CHCHCHCHCCH on the N/Ti-terminated (100) surface of TiN by rev-vdW-DF2 => shortest C–Ti bond length between adsorbate and surface 2.20 angstrom, max. C-C bond length (adsorbate) 1.43 angstrom